Calculations on GaPt2Sb (Pmn21) with GGA-PBEsol yield a formation energy of -0.52 eV/atom.

Calculations on Ag5CuSn2 (Pmm2) (uniaxial [100] strain of -1.2%) with PET-MAD-S 1.6 (machine-learned potential) yield an average volume per atom of 18.0 Å^3/atom.

Calculations on a 2D slab of ReSSe with GGA-PBEsol yield a work function of 4.25 eV.

Calculations on TaTiS2Te2 (P-6m2) with PBE+D3(BJ) yield a formation energy of -0.83 eV/atom.

With EAM (force field), we obtain for ordered Zr0.4Ti0.6 (R-3m) a compression modulus of 106 GPa.

With GGA-PBE, we obtain for NbO4Ti (P-4m2) a N(E) within ~0.2 eV of E_F of 0.652 states/eV per atom, a spin polarization P close to the Fermi level of 89.50 % and a maximum local spin moment of 0.481 μ_B.

In the lab, unstrained MnS (α, Fm-3m) shows an ordered moment of 5 μB (for Mn, low temperature, neutron diffraction). With LDA, we obtain for MnS (P63/mmc) (with the lattice vectors of MnSe) a maximum local spin moment of 3.375 μ_B.

Calculations on CuAu-ordered Ga0.5Al0.5N with LDA yield a density ρ of 4.845 g/cm^3, a nearest-neighbor distance averaged over all atoms of 1.896 Å, a lattice parameter a of 3.120 Å, a c of 4.391 Å and an average of the 4 shortest interatomic distances from the N site of 1.908 Å.

Calculations on Au2CoNiSn4 (P2/m) ((100)-plane biaxial strain: +3%) with LAK yield a N(E) within ~0.2 eV of E_F of 0.462 states/eV per atom.

With SevenNet-l3i5 (machine-learned potential), we obtain for C4SiZr3 (P-43m) a formation energy of -0.07 eV/atom.

Calculations on PtS4V (P2/m) with LDA (VWN) yield a N(E) within ~0.2 eV of E_F of 0.437 states/eV per atom, a spin polarization P close to the Fermi level of 71.72 % and a maximum local spin moment of 0.997 μ_B.

Calculations on FeNO2Sr (P4/mmm) (under an applied pressure of 5 GPa) with GGA-PBE yield a net magnetic moment μ of 0.42 μB per atom.

Calculations on HS (P63mc) with r2SCAN+rVV10 yield a calculated band gap E_g of 0.00 eV.

Calculations on AlAs2Li3Mo2O14 (P-1) with r²SCAN yield a calculated band gap E_g of 3.31 eV.

With GGA-PBE, we obtain for Ag2Y (I4/mmm) (strained +0.75% in shear between [110] and [001]) a nearest-neighbor distance averaged over all atoms of 3.035 Å, a shortest Y–X distance (X in the first shell) of 3.059 Å and a longest Y–neighbour distance in the first coordination sphere of 3.090 Å.

Calculations on Al2NbO8Ta (Cm) with WC yield a transverse acoustic velocity v_T in polycrystalline form of 3.846 km/s and a θ_D from elastic constants of 561.9 K.

With PBE+D3(BJ), we obtain for a 2D slab of ordered GaSe0.5S0.5 a calculated min. direct gap of 2.284 eV.

With GGA-PBE, we obtain for Ag2GaInS4 (Ama2) a formation energy of -0.39 eV/atom.

With GGA-PBE, we obtain for CrO4V (P-421m) ((100)-plane biaxial strain: +1.2%) a c of 5.819 Å, a density ρ of 4.612 g/cm^3, a nearest-neighbor distance averaged over all atoms of 1.896 Å, a shortest Cr–X distance (X in the first shell) of 1.941 Å, a longest Cr–neighbour distance in the first coordination sphere of 1.974 Å and a relative change in the (100) interplanar spacing of -1.525 %.

As measured, unstrained HfO2 (phase not stated) has an electronic permittivity of 4 (refractive index squared) and a refractive index of 2.08 (at 600 nm, 298 K). With GGA-PBE, we obtain for tetragonal HfO2 ((001) biaxial strain, ε_∥ = +2%, ε_⊥ = 0) a lowest optical phonon frequency at Γ (imaginary shown as negative) of -75.79 cm^-1, an ε_∞ (isotropic average) of 5.040, an isotropically averaged refractive index n(λ → ∞) of 2.245 and a birefringence (n_e − n_o) of -0.165.

With GGA-PBE, we obtain for HfO8Si2Sn (I-4m2) ((001)-plane biaxial strain: -1.2%) a calculated band gap E_g of 2.77 eV.

With PBEsol+D3(BJ), we obtain for Bi2SSb2Se3Te2 (Cm) an electron effective mass m* of 0.14 m_0.

With PET-OMAD-S (machine-learned potential), we obtain for Al3P2As (I-4m2) (remark: without LO-TO splitting) a highest-frequency Γ mode without LO–TO splitting of 431 cm^-1.

With HSE06@PBE, we obtain for O6PbSrZr2 (Pmm2) (under an applied pressure of 7.5 GPa) a calculated band gap E_g of 4.84 eV.